At the PBEsol on rescaled r2SCAN geometries level, a free-standing 0.75 nm diameter [111] nanowire of niobium in Im3̄m, No. 229 (7 atoms in one repeat length) (remark: this method missed its lab check on elements' work functions) shows a work function of 3.79 eV. At the DD-PBE0 on HSE06 geometries level, Mg substituting for Sn (MgSn) in tetragonal rutile tin dioxide (charge -1, spin 1/2, about Cs symmetry, nucleus: Mg with 6 O at 2.02 to 2.20 Å, part of the defect, 2.2 Å from the atom with the most spin) (remark: the isotropic part lacks core polarization) shows an isotropic HFCC of magnesium-25 of 1.51 MHz and an axial component b of the ²⁵Mg hyperfine tensor (A∥ = A_iso + 2b) of -0.25 MHz. According to RPBE//rev-vdW-DF2, the RhCl(CO)₂ + AlI₂ → Rh(CO)₂ + AlClI₂ reaction with all species adsorbed on Al/Rh-terminated RhAl(110) (remark: a pose with a barely broken bond is lower; close to its periodic image, so may depend on the cell's size) has an activation energy Ea (reference: reactants adsorbed separately) of 0.42 eV. At the PBE0-D3(BJ)//ωB97X-D3(BJ) level, the reaction TeO₂F₂(g) → TeO₂F(g) + F(g) (remark: not checked against measurements) shows a D_0 of 3.24 eV. At the RPBE//rev-vdW-DF2 level, the bond-breaking step that turns adsorbed SiF₃I into adsorbed SiF₃ plus iodine adatom on Co/Si-terminated CoSi(100) (remark: not checked against measurements) shows a reaction energy E_rxn, non-interacting separate adsorbates of -1.18 eV. At the r2SCAN molecular dynamics level, one impact of a neutral 50 eV Ar atom on rearranged form of amorphous SiO2 with F (incident along the normal, aimed at a point 0.1 Å from the middle of the widest gap between the top atoms, on a line that passes 1.84 Å from F 0.5 Å below the top and 1.56 Å from O 1.2 Å below the top, slab at 0 K, depths below the host's highest atom, negative above it) (remark: one trajectory, not a mean; a learned potential made the glass) shows a projectile kinetic energy at 254.1 fs of 0.05 eV. At the HSE06 on r2SCAN geometries level, an O atom (of a hydroxyl; neighbours In at 2.22 Å (which has 5 O), In at 2.27 Å (5 O), In at 2.33 Å (5 O); H at 0.980 Å; 0.98 Å from the defect) at an O vacancy holding two H (charge +2; as one H on metal and a hydroxyl; the missing O was bonded to 2 In, 1 Ga and 1 Zn; nearest metals Ga at 1.9 Å, In at 2.2 Å, In at 2.6 Å, Zn at 2.6 Å and Zn at 3.5 Å) in InGaZnO₄ in a low-density amorphous state at 4.75 g/cm³ (remark: such values missed their lab check; a learned potential made the glass) shows a C_Q (e²qQ/h) of ¹⁷O of -5.24 MHz and an electric-field-gradient (EFG) asymmetry η of 0.77. At the PBEsol level, an adsorbed copper cluster of 6 atoms on clean monoclinic HfO₂(1̄11) (adsorption only, no surface reaction) (remark: the same calculation in r2SCAN+rVV10 missed its lab check) shows an energy of the heaped or upright form less the flat-lying form of 0.45 eV. According to r2SCAN + spin-orbit coupling, Ga₂Mg in Pbam, No. 55 (r2SCAN-optimized geometry with lattice parameters c < a < b) has a ballistic conductance per unit area across the (111) plane of 0.495 ×10¹⁵ S/m². According to ωB97M-V/SMD//B3LYP-D4, the aqueous cleavage of the Si-O bond of Si((CH2)3NH2)(OH)2-OSiH3 (a cluster model of a low-k film or a silane's monolayer) by HF2⁻ (3 further explicit waters, etchant at 1 mol/L, associative path) (remark: this method missed its lab check) has a Gibbs free energy of the reactant complex relative to the separated reactants at 25 °C of -8.6 kJ/mol, a Gibbs free energy of the first transition state (Si-F bond formation) relative to the separated reactants at 25 °C of 26.3 kJ/mol, a ΔGIM relative to the sum of the isolated reactants (adduct intermediate, T = 25 °C) of 13.6 kJ/mol, a Gibbs free energy of TS2 (Si–O bond cleavage) relative to the separated reactants at 25 °C of 43.0 kJ/mol and a ΔG of the product complex vs. separated reactants (25 °C) of 12.0 kJ/mol. According to B3LYP-D4/C-PCM, the first intermediate in the aqueous cleavage of the Si-O bond of SiH(OSiH3)2-OSiH3 (a cluster model of hydrogen silsesquioxane) by HF (3 further explicit waters, etchant at 1 mol/L, associative path; at this point: adduct) has a Si-O bond distance (bond to the leaving group) of 1.667 Å, a silicon–fluorine distance in the new bond of 1.746 Å and an angle of the new bond relative to the bond to the leaving group of 91 degrees. According to r2SCAN, an O atom (bonded to 3 In and 1 Ga; 3.12 Å from the defect) at interstitial H (charge -1; as a hydroxyl; nearest metals In at 2.4 Å, In at 2.5 Å, Ga at 2.8 Å, In at 2.9 Å and In at 3.0 Å) in non-crystalline In-Ga oxide of metal composition In:Ga = 1:1 (remark: not checked against measurements; a learned potential made the glass; it may ionize in a larger cell; metals trap two of the electrons, and in HSE06 such forms are almost never as stable as charge +1; includes a lasting rearrangement of the glass; without the cell's charged background, about 0.2 eV higher per unit of positive charge; with the core hole its sign may differ) has an O 1s binding energy shift without final-state effects, relative to the O average in the defect-free film of 0.52 eV and a change in the atom's initial-state O 1s binding energy on introducing the defect of -0.28 eV. According to B2GP-PLYP-D3(BJ)//ωB97X-D3(BJ), the loss of Br⁻ from PBr₃ on gas-phase electron attachment to leave neutral PBr₂ (remark: not checked against measurements) has a thermochemical onset at 0 K of -0.71 eV. According to r2SCAN+rVV10, layered hexagonal (held flat) GaN with Ca on 16.7% of the cation sites and Zr on 16.7% of the cation sites (stress-free, one quasi-random Ga32Ca8Zr8N48 cell) has an effective coordination number of N of 3.7 and an average bond distance of N to its bonded neighbors of 2.038 Å. At the PBEsol (partly with r2SCAN force constants) + T-matrix and Boltzmann transport level, vanadium substituting for C in 4H-silicon carbide (4H polytype, quasi-cubic C site, neutral charge state with 3 unpaired electrons, V relaxed off-site into an interstitial–vacancy-like pair, defect concentration 1 × 10²⁰ cm⁻³, directionally averaged) (remark: the same calculation in r2SCAN missed its lab check; leaves out scattering by the defect's spin or reorientation; from a small supercell, whose images affect the defect strongly) shows a κ_lat at room temperature with the defects modeled as pure mass disorder of 245 W/m·K and a phonon thermal conductivity at room temperature with defect-induced force-constant changes but no mass difference of 183 W/m·K. According to r2SCAN-D4//PBE0-D3(BJ), the gas-phase reaction InCl3(NH3) → InCl3 + NH3 (remark: this method missed its lab check) has a bond dissociation enthalpy (BDE) at 298 K of 121.8 kJ/mol. At the ωB97M-V//r2SCAN+rVV10 with a CCSD(T) cluster correction level, the etch step (*O)2(*SiH)SiH + H(g) → (*O)2SiH2 + *SiH• (H• breaking the Si-Si dimer bond; O inserted in two of its back bonds) on Si(100)-(2×1):H with one H on each dimer atom (surface area of 1.18 nm² per cell) (remark: not checked against measurements) shows a reaction energy referenced to the separated reactants of -1.48 eV. At the scalar-relativistic MP2 level, a single gas-phase pair of neutral Hg and Bi atoms (lowest-energy state found, zero impact parameter, as a function of c.m. collision energy) (remark: not checked against measurements) shows a classical turning point at 300 eV of 1.082 Å. According to HSE06-D3(BJ)//r2SCAN+rVV10, the reaction O-H* + Zr(NMe2)4 → O-Zr(NMe2)3* + HNMe2 (first ligand exchange) on a-Ta₂O₅ surface, OH coverage 4.7 nm⁻² (A = 1.27 nm² per surface cell) (remark: r2SCAN+rVV10 missed its lab check on barriers; a barrierless path may exist; a lower path may exist; one patch of a glass that a learned potential made; other bonds change too) has an overall reaction barrier, maximum energy rise from any state to a subsequent state, including product desorption of 0.32 eV. At the r2SCAN+rVV10 level, polar orthorhombic (Pca21) Hf0.5Zr0.5O2 with Ca on 3.12% of the cation sites and compensating vacancies on 1.56% of the O sites ((111) film at +1% biaxial strain, one quasi-random Zr16Hf15CaO63 cell) shows a mass density of 7.898 g/cc and an effective polar vibrational mode frequency of 294 cm^-1. According to rev-vdW-DF2//r2SCAN+rVV10, the etch step *Mo + *I → MoI(g) (the Mo is an adatom, and takes I from the terrace) on Mo(110) whose terrace holds 0.9 I atoms per nm² (surface area of 1.12 nm² per cell) (remark: not checked against measurements) has an E_act of 0.27 eV and a transition-state energy relative to the adsorbed products of 0.13 eV. According to HSE06 on r2SCAN geometries, an O atom (bonded to 1 In, 2 Ga and 1 Zn at 1.86 to 2.25 Å) in amorphous In-Ga-Zn oxide (In:Ga:Zn = 2:3:1) (defect-free, quenched sample 1) (remark: such values missed their lab check; a learned potential made the glass) has a C_Q (e²qQ/h) of ¹⁷O of -1.99 MHz. According to harmonic transition-state theory on rev-vdW-DF2, the reaction SiN(C(CH3)(NCH3))(CH3)* → Me-amd* + Si* on Sc/Si-terminated ScSi(010) (axes c < a < b) (Me-amd: N,N'-dimethylacetamidinate) (remark: this method missed its lab check on barriers; the program warned about an electronic state) has a log10(kf/s⁻¹) at 200 °C of 12.0, a log10(kf/s⁻¹) at 300 °C of 12.1, a log10(kf/s⁻¹) at 400 °C of 12.2 and a log₁₀(k_−1/s⁻¹), reverse step, per site with θ = 1 for each reacting adsorbate, T = 300 °C of 2.0. At the r2SCAN+rVV10 level, a wurtzite AlN(0001) capacitor with Ti-terminated TiB₂(0001) electrodes under short-circuit boundary conditions (8 cation planes thick, AlB2-type TiB2 strained to fit the film, abrupt single-domain model, at the interface that the polarization points away from) (remark: not checked against measurements) shows an areal density of N(film)–Ti(electrode) contacts of 36.0 per nm², a minimum d(N–Ti) across the interface (film N, electrode Ti) of 2.41 Å, an average N(film)–Ti(electrode) contact distance of 2.42 Å, an areal density of Al(film)–Ti(electrode) contacts of 36.0 per nm², a minimum d(Al–Ti) across the interface (film Al, electrode Ti) of 2.88 Å and an average Al(film)–Ti(electrode) contact distance of 2.89 Å.